Within SevenNet-0 (machine-learned potential), CHf$_{4}$PSi$_{2}$ in P-3m1, No. 164 is found to have a bulk modulus K of 161 GPa.

C$_{2}$H$_{9}$N$_{4}$Se$_{4}$P in Cc, No. 9 was studied in rVV10 (remark: doubtful), where its harmonic average of the effective mass of holes over crystal directions equals 2.606 m_e.